hydroxylated α-cristobalite SiO$_{2}$(101) (single silanols, 4.9 OH/nm²), C atom (in C8H21HfN2; bonded to 2 H, N and C; C-N 1.46 Å, C-C 1.53 Å; one of 3 alike) of the adsorbed product of the step O-Hf(NEt2)3* → O-HfH(NEt2)2* + EtN=CHMe (earlier: Hf(NEt2)4 binds at O-H and loses NEt2 as HNEt2), adsorbed at an areal density of 0.61/nm² by r2SCAN on r2SCAN+rVV10 geometries (remark: the product may have lower forms) -> Bader charge of C (ground state) 0.39 e, Bader charge of C (with the core hole, counting its charge) -0.73 e, adsorbate's gain of Bader electrons with the core hole (which overstates the charge transfer) 0.08, range of the initial-state C 1s shifts over the like atoms (highest less lowest) 0.14 eV